Calculated properties

## Pd2Si in #189, Y(Pd), lowest-energy inequivalent site
PBEsol on r2SCAN geometries results
remark: not checked against measurements
solution energy (against bulk Y and bulk Pd): -0.49 eV

## reaction Co(EtCp)2* → Co(EtCp)* + (EtCp)* on Co(0001)
rev-vdW-DF2 results
remark: this method puts whole depositions too far uphill
reaction energy (each species adsorbed separately): -1.31 eV

## bare tetragonal SrTiO3(001), SrO-ended, ordered monolayer of the sulfonic acid C6H6O3S (R-SO3H → RSO3* + H*, R = phenyl, H* on a surface anion)
rev-vdW-DF2 results
remark: not checked against measurements; a small difference, which magnifies errors; at one density or more, includes a rearrangement of the surface
reaction energy per added molecule (on going from 3.30 to 4.95 per nm², negative if favourable): -1.8 eV

## protolytic elimination of HI from SiH2I2 + PH3 to form PH2SiH2I in the gas phase
CCSD(T)//ωB97X-D3(BJ) results
reaction enthalpy at 298 K: 54.7 kJ/mol

## BBr(NH2)2 + NH3 → B(NH2)3 + HBr protolysis transition state in the gas phase, on the singlet potential energy surface
ωB97X-D3(BJ) results
B-Br distance (breaking bond): 2.63 Å
B-Br Mayer bond order (breaking bond): 0.57
H-N distance (breaking bond): 1.04 Å
H-N Mayer bond order (breaking bond): 0.86
B-N distance (forming bond): 1.59 Å
B-N Mayer bond order (forming bond): 0.89

## single O vacancy near where noncrystalline Al2O3 meets the (001) face of SnO, d = 0.8 Å from interface 2 into a-Al2O3, local coordination 2 × Al
TASK results
remark: one site in one model; includes a wider rearrangement of the stack; not converged with the cell's size; a lower structure may be missing; the same calculation in HSE06 missed its lab check
effective correlation energy U (charge +1): -0.92 eV

## N dangling-bond defect (two Si back bonds) near the nitrogen-incorporated SiO2/Si(110) interface, 0.3 Å into the amorphous SiO2 from interface 2, total charge -1, reaction: N-H + H in a bond of the channel → bare N + H2
HISS results
remark: one path at one site in one model; the bonds that change differ from those named; not checked against measurements
forward barrier: 1.40 eV
reverse barrier: 0.76 eV
reaction energy (final less initial state): 0.64 eV

## α-cristobalite SiO2(101) with 4.9 single silanols per nm², band of the N-C stretch of CH3 bonded to N (mixed with the C-C stretch of CH3 bonded to C; one mode per cell) at the reacting site before the step O-Hf(NEtMe)(OH)2* + H2O → O-Hf(OH)3* + HNEtMe (earlier: Hf(NEtMe)4 binds at O-H and loses NEtMe as HNEtMe, then H2O replaces the grafted group's NEtMe with OH, releasing HNEtMe (twice)), 1.6 nm² cell
r2SCAN+rVV10 results
mean length of the stretching bonds: 1.457 Å
Cartesian force constant between the bond's two atoms (along the bond): 19.3 eV/Å²
share of the named motion in the band: 41 %

## La3Rh4Ge4 in #71, r2SCAN-relaxed structure, a < b < c
PBEsol + Boltzmann transport with a constant relaxation time results
remark: the same calculation in r2SCAN missed its lab check on Hall coefficients for a constant mean free path; so anisotropic that a polycrystal's value can lie far from the mean
ordinary weak-field Hall coefficient at 295 K (negative if electron-like) (field along a): 11.6 ×10⁻¹⁰ m³/C
ordinary weak-field Hall coefficient at 295 K (negative if electron-like) (field along b): -0.097 ×10⁻¹⁰ m³/C
ordinary weak-field Hall coefficient at 295 K (negative if electron-like) (field along c): -3.52 ×10⁻¹⁰ m³/C
ordinary weak-field Hall coefficient at 295 K (negative if electron-like) (averaged over directions): 2.67 ×10⁻¹⁰ m³/C

## Nb2O5 in the amorphous state, reaction Nb-O + NH3 → Nb-NH2 + H-O of one molecule with one Nb-O bond, attack on Nb bonded to 5 O, cleaving one typical 2.01 Å bond to O that links 3 Nb, at 105° and 124° to that bond
transition-state theory on r2SCAN+rVV10 results
remark: not checked against measurements; a learned potential made the glass; other bonds change too; may be several orders of magnitude too high; the search is unsure in glasses with a metal; includes the molecule's move from another atom, where it may react more easily; rough, as the saddle's unstable mode wasn't resolved; no tunnelling or back reaction
log10 of the rate constant in s⁻¹ (once the molecule is beside the bond, 25 °C): -16.7

## indium zinc oxide (amorphous, 1 In per 1 Zn), O atom (bonded to 1 In and 2 Zn; 2.95 Å from the defect) at interstitial H (charge -1; as H on metal; nearest metals Zn at 1.6 Å, In at 2.0 Å, Zn at 2.4 Å, Zn at 2.7 Å and Zn at 3.1 Å)
r²SCAN results
remark: such values missed their lab check; a learned potential made the glass; usually not the lowest form at this charge; includes a lasting rearrangement of the glass
quadrupole coupling C_Q of ¹⁷O: -4.27 MHz
field-gradient asymmetry η: 0.75

## oxygen vacancy near the a-La2O3/a-HfO2 interface, site with 3 Hf and 1 La neighbors in amorphous HfO2, 1.2 Å away from interface 2
r²SCAN results
remark: one site in one model; a lower structure may be missing; the same calculation in HSE06 missed its lab check
effective correlation energy U (charge +1): -0.16 eV

## step Rh(acac)(CO)2* → Rh(CH3C(O)CHC(CH2)O)(CO)2* + H* on the (211) surface of rhodium precovered with 7.9 O atoms per square nanometre, 1.78 nm² cell, acac: acetylacetonate
harmonic transition-state theory on rev-vdW-DF2 results
remark: this method missed its lab check on clean surfaces' barriers; the layer rearranges into a higher form than its reference, and a lower one may exist; may be too fast, as any rise to the separated fragments isn't counted
log10 of the reaction probability per collision from the gas (300 °C, if the layer doesn't block it): -1.1

## TiSi2 in #70, isolated 1.24 nm thick (010) slab, 18-atomic-layer slab, a shortest and c longest, Si termination on both sides, each cut 0.72 Å above the next Ti plane, ordered F overlayer adsorbed on the top side at a coverage of 4.9 atoms nm⁻², T = 300 K, I ∥ [10-1]
PBEsol on rescaled r2SCAN geometries results
remark: not checked against measurements
ballistic conductance per width: 5.72 G₀/nm
ballistic conductance per cross-sectional area: 0.360 ×10¹⁵ S/m²
ratio to the bulk's ballistic conductance per area: 0.615
ratio to the bulk's conductivity (at the same constant relaxation time): 0.368
ratio to the clean film's ballistic conductance (along the same crystal direction): 0.781

## β-Si3N4(0001) with 6.0 NH2 and 6.0 NH per nm², band of the skeletal bend at Mo bonded to four N (mixed with the skeletal bend at N bonded to two C and Mo; 2 modes per cell) at the reacting site after the step N-H* + Mo(NtBu)2(NMe2)2 → N-Mo(NtBu)2(NMe2)* + HNMe2, 1.5 nm² cell
GGA-PBEsol results
remark: such values missed their lab check in r2SCAN+rVV10; the product may have lower forms; less sure, as it couples to atoms that were held
harmonic wavenumber (intensity-weighted mean): 324 cm-1

## CH3CH2NH2 on Co/Si-terminated CoSi2(110)
RPBE//rev-vdW-DF2 results
remark: the same calculation in rev-vdW-DF2 missed its lab check
adsorption energy (negative if bound): -0.56 eV
formation energy (against CH4(g), NH3(g) and H2(g)): 1.29 eV